Computed values

Calculations on a (100)-oriented surface of As1 Ba1 Cd1 F1 in P4/nmm, No. 129 (4.4 Å thin film) with r2SCAN yield an electron affinity of 2.63 eV. With AM05, we obtain for a (110)-cut slab of Cs1 I1 (t ≈ 11 Å, outermost Cs atoms replaced with K) an electron affinity of 1.43 eV. Calculations on a two-dimensional crystal of Cd1 Mo1 O6 Te1 in P-42_1m, No. 113 (1 layer thick) with LDA yield an electron affinity of 5.13 eV. Calculations on a sheet of HfZrS4 in P2/m (1 layer) with PBE+D3(BJ) yield an electron affinity of 5.27 eV. Calculations on a two-dimensional crystal of O2 Pb1 Sn1 with HSE06 yield an electron affinity of 1.87 eV. Calculations on a two-dimensional crystal of Hf1 Pt1 S4 in P2/m, No. 10 (2 ML) with LDA (remark: doubtful: the cells may differ in a second way, such as a distortion that only some of them made, so their differences needn't come from the stated change) yield an electron affinity of 5.45 eV. With PBE+D3(BJ), we obtain for a (010)-oriented surface of ordered Ga0.75Al0.25As in Cm, No. 8 (10.2 Å thin film) an electron affinity of 4.03 eV. Calculations on the (11-20) surface of PbSb2O6-type CaSb2O6 in P-31m (5.3 Å film) with r2SCAN yield an electron affinity of 5.29 eV. Calculations on a (10-10)-oriented surface of wurtzite GaSb in P6_3mc, No. 186 (14.9 Å thin film) with LAK yield an electron affinity of 3.84 eV. In the lab, GaSb (zinc blende, F-43m) shows an electron affinity of 4.06 eV. Calculations on a (110)-oriented surface of cubic BN (10.3 Å thin film) with LDA yield an electron affinity of 4.60 eV. When BN (cubic, F-43m) is measured, the electron affinity is -0.3 eV. With SCAN, we obtain for a two-dimensional crystal of ordered GeSb2Se1.5Te2.5 (remark: doubtful) an electron affinity of 5.19 eV. Calculations on a (11-20)-oriented surface of alpha-LiGaO2 (7.2 Å thin film) with PBEsol yield an electron affinity of 3.19 eV.